Computed values

When TlAsF6 (R-3, no. 148) (+3% (11-20) biaxial strain) is calculated with DFT-PBEsol, the E(ε) − E(0) is 2.188 meV atom⁻¹ and the mean in-plane stress (negative in compression) is 0.661 GPa.
When Ta3Ru4Cu (Pmmm) is calculated with MN12-L, the density of states within about 0.2 eV of the Fermi energy is 0.310 states/eV per atom.
When Sn2GeSi (C2, no. 5) is calculated with GFN1-xTB (tight binding), the Debye characteristic temperature from elastic data is 246.2 K.
We ran hybrid DFT (HSE06) on Ca3ZnN2O (P4/mmm) and found that its theoretical band gap E_g is 1.51 eV.